{"formula": "Cl5NiRb2", "sg": "I4mm, #107", "xc": "DFT (PBEsol)", "formation energy [eV per atom]": -1.33}
{"formula": "Ga2Si2O7", "sg": "C2/m", "xc": "HSE06 hybrid DFT", "formation energy [eV per atom]": -2.46}